## ZnWO₄ (P2/c), at 20 GPa
HSE06 hybrid DFT results
computed band gap Eg: 4.4 eV

## Nb (Im-3m), +1.8% shear strain between [110] and [001]
MS1 results
average DOS within approximately ±0.2 eV of the Fermi level: 1.522 states/eV per atom
average Fermi velocity: 5.629 10⁵ m/s

## PtGe3Ni2Si3 (Amm2), at 16 GPa
r2SCAN meta-GGA results
remark: doubtful
average DOS within approximately ±0.2 eV of the Fermi level: 0.357 states/eV per atom

## NbNi₃ (Pmmn), -3% uniaxial strain along [100], other dimensions held
SG4 results
average DOS within approximately ±0.2 eV of the Fermi level: 0.631 states/eV per atom
E(ε) − E(0): 15.01 meV per atom
uniaxial normal stress (compression negative): -13.14 GPa

## La₂NiCu (Amm2)
DFT (PBEsol) results
heat of formation: -0.2 eV atom⁻¹

## Y₂WMoGe₂C (Cm), -1.5% uniaxial strain along [001]
r2SCAN meta-GGA results
E(ε) − E(0): 2.141 meV per atom
uniaxial normal stress (compression negative): -2.426 GPa

## Pd3Pt3NiSn (Amm2)
DFT (PBEsol) results
computed band gap Eg: 0.0 eV

## ScAlN2 (Pca21)
DFT-LDA results
hole conductivity effective mass (directional harmonic mean): 0.728 m_0

## Sc5Pt4Hg (P4/mmm)
MACE-MPA-0 (machine-learned potential) results
single-crystal elastic constant C44: 51.61 GPa
ν_VRH: 0.348
aggregate compressional wave velocity VP: 3.892 km/s
shear sound speed (polycrystalline): 1.881 km/s
elastic-constant Debye temperature TD: 237.2 K

## CrFe5Ga2 (I4/mmm)
r2SCAN meta-GGA results
remark: doubtful: it relaxed to a cell whose proportions differ from the given one's by over 8%
heat of formation: 0.1 eV atom⁻¹

## IrPd2 (I4/mmm), at 12 GPa
PBEsol+SOC results
average DOS within approximately ±0.2 eV of the Fermi level: 1.603 states/eV per atom
average Fermi velocity: 3.037 10⁵ m/s

## BaPb₄Se₅ (Immm)
DFT (PBEsol) results
computed min. direct gap: 0.925 eV

## Mg₆MnAs₂ (P6̄2m), +0.75% uniaxial strain along [0001]
TPSS results
average DOS within approximately ±0.2 eV of the Fermi level: 0.547 states/eV per atom
spin polarization near EF: -56.52 %
maximum spin magnetic moment on a single atom: 3.581 Bohr magnetons

## Li9NO3 (Pm-3m)
r2SCAN meta-GGA results
heat of formation: -1.4 eV atom⁻¹

## CClN (Pmmn), at 1.5 GPa
TASK results
CBM effective mass: 1.07 m_0

## Hf₄WMn₅ (P4/mmm)
DFT (PBEsol) results
cell volume per atom: 15 Å^3/atom